Calculated properties

- CaFI (P63/mmc), (11-20) surface, 5.5 Å film: PBE mean distance to the nearest neighbour 2.495 Å, distance between the film's outermost nuclei 3.405 Å, shortest distance between two atoms 2.216 Å
- 3R-NbS2 (R3m), sheet, 2 layers: PBE+D3(BJ) mean distance to the nearest neighbour 2.468 Å, height between the outermost atoms 9.076 Å, mean spacing of the layers 5.937 Å
- Hf3TiC2N2 (P4mm, tetragonal), (110) surface, 11.4 Å film: PBE mean distance to the nearest neighbour 2.168 Å, distance between the film's outermost nuclei 9.318 Å, shortest distance between two atoms 2.023 Å
- CoAl, (110) film, about 8 Å thick, with Ga for the outermost Al: PBEsol mean distance to the nearest neighbour 2.419 Å, height between the outermost atoms 6.265 Å, distance from a replaced site to the nearest atom of the rest of the film 2.461 Å
- MgFeF4, (100) slab, about 10 Å thick ({110} on the underlying tetragonal axes), with Cl for the outermost F: PBEsol mean distance to the nearest neighbour 2.051 Å, height between the outermost atoms 10.41 Å, distance from a replaced site to the nearest atom of the rest of the film 2.327 Å
- rhombohedral indium oxide, (10-11) surface, 6.9 Å film: PBE mean distance to the nearest neighbour 2.128 Å, distance between the film's outermost nuclei 4.762 Å, shortest distance between two atoms 2.080 Å
- molybdenum mononitride (I4/mmm, tetragonal), (110) surface, 4.0 Å film: PBE mean distance to the nearest neighbour 1.968 Å, distance between the film's outermost nuclei 2.107 Å, shortest distance between two atoms 1.968 Å
- zinc-blende aluminum arsenide (F-43m, cubic), (110) surface, 10.1 Å film: PBE mean distance to the nearest neighbour 2.463 Å, distance between the film's outermost nuclei 8.547 Å, shortest distance between two atoms 2.442 Å
- Mg2PCl (P3m1, trigonal), (11-20) surface, 7.9 Å film: PBE mean distance to the nearest neighbour 2.482 Å, distance between the film's outermost nuclei 6.980 Å, shortest distance between two atoms 2.448 Å
- SrHfO3 (Pnma), (001) surface, 5.7 Å film: PBEsol mean distance to the nearest neighbour 2.061 Å, distance between the film's outermost nuclei 4.699 Å, shortest distance between two atoms 1.925 Å
- IrNiGe2 (Pmn21, orthorhombic), (100) surface, 5.4 Å film: PBEsol mean distance to the nearest neighbour 2.378 Å, distance between the film's outermost nuclei 3.548 Å, shortest distance between two atoms 2.332 Å
- PtNiAl2 (I4/mmm, tetragonal), (100) surface, 8.3 Å film: r2SCAN mean distance to the nearest neighbour 2.486 Å, distance between the film's outermost nuclei 6.362 Å, shortest distance between two atoms 2.398 Å
- rock-salt LaSe (Fm-3m), (110) surface, 10.6 Å film: r2SCAN mean distance to the nearest neighbour 2.986 Å, distance between the film's outermost nuclei 8.754 Å, shortest distance between two atoms 2.912 Å
- SrLa, (11-20) slab, about 8 Å thick, with Ba for the outermost Sr: PBEsol mean distance to the nearest neighbour 3.586 Å, height between the outermost atoms 6.757 Å, distance from a replaced site to the nearest atom of the rest of the film 4.006 Å
- Fe2PAsSe6 (Cm), sheet, 1 layer: rev-vdW-DF2 mean distance to the nearest neighbour 2.315 Å, height between the outermost atoms 3.089 Å, lattice constant a 6.225 Å
- PdNiGeSi (Pmn21, orthorhombic), (100) surface, 5.0 Å film: PBE mean distance to the nearest neighbour 2.343 Å, distance between the film's outermost nuclei 3.338 Å, shortest distance between two atoms 2.258 Å
- MgIn2 (C2/m), (010) surface, 10.8 Å film: PBEsol mean distance to the nearest neighbour 3.187 Å, distance between the film's outermost nuclei 9.010 Å, shortest distance between two atoms 3.155 Å
- platinum (Fm-3m, cubic), (001) surface, 15.6 Å film: LDA mean distance to the nearest neighbour 2.728 Å, distance between the film's outermost nuclei 13.50 Å, shortest distance between two atoms 2.709 Å
- Cu2Sb-type manganese aluminum germanide (P4/nmm, tetragonal), (100) surface, 3.8 Å film: PBEsol mean distance to the nearest neighbour 2.495 Å, distance between the film's outermost nuclei 2.662 Å, shortest distance between two atoms 2.489 Å
- Pd2SiGe (P21), (001) surface, 10.7 Å film: PBE mean distance to the nearest neighbour 2.453 Å, distance between the film's outermost nuclei 9.360 Å, shortest distance between two atoms 2.365 Å
- LaAgCoGe2 (I-4m2, tetragonal), (100) surface, 4.2 Å film: PBEsol mean distance to the nearest neighbour 2.431 Å, distance between the film's outermost nuclei 2.951 Å, shortest distance between two atoms 2.336 Å
- rock-salt scandium monocarbide, (001) surface, 4.6 Å film: r2SCAN mean distance to the nearest neighbour 2.305 Å, distance between the film's outermost nuclei 2.325 Å, shortest distance between two atoms 2.305 Å
- HfZrSi2 (P21/m, monoclinic), (010) surface, 7.6 Å film: PBE mean distance to the nearest neighbour 2.552 Å, distance between the film's outermost nuclei 5.828 Å, shortest distance between two atoms 2.413 Å
- In2AlPAs2 (Cm, monoclinic), (010) surface, 4.1 Å film: LDA mean distance to the nearest neighbour 2.403 Å, distance between the film's outermost nuclei 2.767 Å, shortest distance between two atoms 2.317 Å
- AgGaAsBr (Cc), (010) surface, 4.2 Å film: PBEsol mean distance to the nearest neighbour 2.440 Å, distance between the film's outermost nuclei 2.708 Å, shortest distance between two atoms 2.387 Å
- D019 Ti3Ga (P63/mmc, hexagonal), (0001) surface, 16.1 Å film: r2SCAN mean distance to the nearest neighbour 2.783 Å, distance between the film's outermost nuclei 13.84 Å, shortest distance between two atoms 2.772 Å
- MoGeSi (Cmmm), (010) surface, 16.2 Å film: PBE mean distance to the nearest neighbour 2.600 Å, distance between the film's outermost nuclei 15.29 Å, shortest distance between two atoms 2.416 Å
- 3R-gallium selenide, isolated sheet, 2 layers: PBE+D3(BJ) mean distance to the nearest neighbour 2.461 Å, height between the outermost atoms 12.76 Å, mean spacing of the layers 7.949 Å
- Ti3TaNi2Al6 (P2/m, monoclinic), (100) surface, 13.5 Å film: PBEsol mean distance to the nearest neighbour 2.545 Å, distance between the film's outermost nuclei 11.83 Å, shortest distance between two atoms 2.373 Å
- SnHgSe2 (Cm, monoclinic), isolated sheet, 1 layer: PBE+D3(BJ) mean distance to the nearest neighbour 2.634 Å, height between the outermost atoms 3.522 Å, lattice constant a 3.970 Å, lattice constant b 11.15 Å
- rutile chromium dioxide, (100) surface, 11.0 Å film: PBEsol mean distance to the nearest neighbour 1.841 Å, distance between the film's outermost nuclei 10.63 Å, shortest distance between two atoms 1.759 Å
- HfZr3Se8 (P-3m1, trigonal), isolated sheet, 1 layer: PBE+D3(BJ) mean distance to the nearest neighbour 2.681 Å, height between the outermost atoms 3.187 Å, lattice constant a 7.503 Å